First-principles data

| Formula | Case | Theory | Remark | Result |
|---|---|---|---|---|
| a single Mo adatom on Al(100) | - | r2SCAN+rVV10 | this method missed its lab check on metal adatoms; the adatom is metastable, as it's lower once it enters or rearranges the surface; functionals disagree on its spin | energy of adsorption from the free atom (negative for stable adsorption) -3.436 eV |
| gaseous SnCl4(py)⁻ | doublet, anion of: tetrachloro(pyridine)tin | ωB97X-D3(BJ) | - | shortest central atom–ligand distance d(Sn–Cl) 2.388 Å; longest Sn–Cl distance from the central atom to a ligand 2.520 Å; distance between the tin and nitrogen atoms 2.725 Å; smallest ∠(Cl–Sn–Cl) 97 degrees; largest Cl–Sn–Cl bond angle 155 degrees; min ∠Cl-Sn-N 80 degrees |